DFT results

Within r2SCAN, an O atom (bonded to 3 In and 1 Zn; 3.16 Å from the defect) at an O vacancy holding two H (charge 0; as two H on metals; the missing O was bonded to 3 In and 1 Ga; nearest metals Ga at 1.9 Å, In at 2.3 Å, In at 2.4 Å, In at 2.8 Å and In at 3.6 Å) in low-density a-InGaZnO<sub>4</sub> (ρ = 5.53 g/cm³) (remark: not checked against measurements; a learned potential made the glass; includes a lasting rearrangement of the glass; with the core hole its sign may differ) is found to have an initial-state contribution to the O 1s binding energy shift from the average over O atoms in the defect-free film of -0.41 eV and an initial-state O 1s core-level binding energy shift relative to the same atom in the defect-free structure of -0.07 eV.